DFT results

| compound | space group | system | functional | remark | result | experimental value |
|---|---|---|---|---|---|---|
| triclinic LaGdCuTiO6 | P-1 | - | r²SCAN+U, with HSE06's ε∞ | - | maximum phonon frequency ω_max at Γ (with NAC) 699 cm⁻¹; refractive index for light polarised along the slowest principal axis 2.24 | - |
| cubic magnesium cadmium telluride MgCd7Te8 | F-43m | - | r²SCAN+rVV10 | without LO-TO splitting | top zone-centre optical mode 251 cm⁻¹ | - |
| hexagonal yttrium niobium nitride YNbN2 | P6_3/mmc | - | HSE06 | - | theoretical direct gap Eg^dir 0.76 eV | - |
| cubic tantalum indium antimonide Ta6InSb | Pm-3 | (210) surface | r2SCAN | - | surface formation energy 2.2 J/m^2 | - |
| cubic lithium tin sulfide LiSn2S4 | Fd-3m | - | r²SCAN+rVV10 | - | theoretical band gap Eg 0.0 eV | - |
| karrooite (MgTi2O5) | Cmcm | - | HSE06, on the structure from r²SCAN, of the electrons alone, at long wavelengths | - | refractive index n (HSE06) 2.073; optical birefringence from the HSE06 hybrid functional 0.108 | refractive index 2.19 (at 589 nm, middle principal value) |
| LiNb8O10 | I41/amd | - | r2SCAN | - | E_form -2.3 eV per atom | - |
| rhombohedral sodium nickel aluminum arsenide NaNiAl4As2 | R-3m | - | r2SCAN | - | average volume per atom 19 Å³ per atom | - |